1. ordered In0.5Al0.5Sb(11-20) surface (R3m), 4.5 Å thick film: DFT (r2SCAN) computed minimum direct energy gap 1.667 eV
2. S2SiSnY4 (I-4m2): RPA@r²SCAN E_form -1.56 eV atom⁻¹